rev-vdW-DF2 gives hexagonal WTaTe₄ (space group P6̄m2) a ρ_calc of 9.251 g/cc, a mean nearest-neighbor separation of 2.770 Å, an a of 3.604 Å, a lattice parameter c of 13.96 Å and a Te-site bond length averaged over the 3 nearest neighbours of 2.770 Å.

PET-OMat-S+D3(BJ) (machine-learned potential) gives BeZn2S2Se (space group P3m1) (remark: without LO-TO splitting) a top zone-centre optical mode of 545 1/cm.

PBEsol predicts that tetragonal Ni₅Pt₄Fe₂Mn (space group P4mm) (-1.5% uniaxial strain along [001]) has an a of 3.775 Å, a lattice parameter c of 10.44 Å, a ρ_calc of 13.84 g/cc, a mean nearest-neighbor separation of 2.527 Å, a shortest center-to-vertex distance in the Pt coordination polyhedron of 2.605 Å and a longest Pt–neighbour distance in the first coordination sphere of 2.669 Å.

MACE-MPA-0 (machine-learned potential) gives cubic AuLi₃ (space group Fm3̄m) a lowest zone-centre optic mode frequency (negative when imaginary) of 156.6 1/cm.

PBE gives a two-dimensional structure of ScSbSeTe₂ (on the lattice of AsSbSeTe2) an electron affinity (EA) of 4.20 eV.

LDA gives cubic AuPdAl₂ (space group Fm3̄m) a volume of 14.6 Å³/atom.

MACE-MPA-0+D3(BJ) (machine-learned potential) gives cubic mercuric sulfate (HgSO₄) (space group F4̄3m) a lowest zone-centre optic mode frequency (negative when imaginary) of -125.4 1/cm.

PBEsol gives Ta2WGeSi4 (space group Pmm2) a near-Fermi-level density of states (DOS, window half-width ≈ 0.2 eV) of 0.483 states/eV per atom.

SevenNet-l3i5 (machine-learned potential) predicts that cubic PtAg₃ (space group Pm3̄m) has a ΔH_f of 0.01 eV/atom.

r2SCAN predicts that tetragonal In₄Cu₃ (space group I4/mmm) (+3% biaxial strain in the (100) plane) has a volume of 19.8 Å³/atom.

PBEsol predicts that rutile VO2 (space group P42/mnm) (+2.4% biaxial strain in the (110) plane, other dimensions held) has a near-Fermi-level density of states (DOS, window half-width ≈ 0.2 eV) of 0.553 states/eV per atom, a spin polarisation near the Fermi level of 96.15 %, a largest local spin magnetic moment μ_spin of 0.857 μB and a ⟨σ_∥⟩ (tension positive) of 13.85 GPa.

PBEsol gives tetragonal Y₂Ba₃O₆ (space group I4/mmm) a ρ_calc of 5.689 g/cc, a mean nearest-neighbor separation of 2.275 Å, an a of 4.342 Å and an Y-site bond length averaged over the 5 nearest neighbours of 2.188 Å.